Calculated properties

[HSE06 hybrid DFT] CoPtCu (I4mm), (100) surface, 6.7 Å film: net magnetic moment μ = 0.85 μB/atom
[HISS] CoAs2O6 (P-31m, #162), (11-20) facet, 9.6-Å-thick slab (remark: not the ground state): net magnetic moment μ = 0.33 μB/atom
[DFT-LDA] VTi2Se6 (C2/m, #12): net magnetic moment μ = 0.05 μB/atom
[optB88-vdW] Ni4Rh (I4/m, #87), (101) facet, 9.0-Å-thick slab: net magnetic moment μ = 0.69 μB/atom